Computed values

Sn₂PbGe₃Si₄ (Pm) / GGA-PBE / mixing enthalpy with respect to Cm Sn₃Ge₃Si₄ and Cm Pb₃Ge₃Si₄: 0.776 meV/atom